Calculated properties

gas-phase dissociative electron attachment e⁻ + W(OMe)2 → W(OMe) + OCH3⁻ by CCSD(T)//ωB97X-D3(BJ) (remark: not checked against measurements; a ground state's spin is unsure) → E_th (thermochemical, 0 K) 3.65 eV
loss of O⁻ from WOF on gas-phase electron attachment to leave neutral WF by PBE0-D3(BJ)//ωB97X-D3(BJ) (remark: not checked against measurements) → E_th (thermochemical, 0 K) 6.17 eV
electron-impact polar dissociation of In(AsH3) gas to In⁻ + AsH3⁺ by PBE0-D3(BJ)//ωB97X-D3(BJ) (remark: not checked against measurements; an atom's spin-orbit lowering may be too small) → E_th (thermochemical, 0 K) 9.43 eV
gas-phase dissociative electron attachment e⁻ + BCl2(dmp) → BCl2 + dmp⁻, dmp: 3-dimethylaminopropyl by r²SCAN-D4//ωB97X-D3(BJ) (remark: not checked against measurements) → E_th (thermochemical, 0 K) 5.06 eV
process SeO2Br2(g) + e⁻ → SeO2Br(g) + Br⁺(g) + 2e⁻ by CCSD(T)//ωB97X-D3(BJ) (remark: not checked against measurements) → E_th (thermochemical, 0 K) 13.16 eV
GeCl2(O2CH)⁻/GeCl3(O2CH) DEA channel (gas phase, Cl atom loss with anion rearrangement) by PBE0-D3(BJ)//ωB97X-D3(BJ) (remark: not checked against measurements) → E_th (thermochemical, 0 K) -0.13 eV
gas-phase dissociative electron attachment e⁻ + Si(tBu)Cl3 → Si(tBu)Cl2⁻ + Cl by PBE0-D3(BJ)//ωB97X-D3(BJ) (remark: not checked against measurements) → E_th (thermochemical, 0 K) 2.58 eV
gas-phase dissociative electron attachment e⁻ + SiHEt3 → SiEt3 + H⁻ by PBE0-D3(BJ)//ωB97X-D3(BJ) (remark: not checked against measurements) → E_th (thermochemical, 0 K) 3.20 eV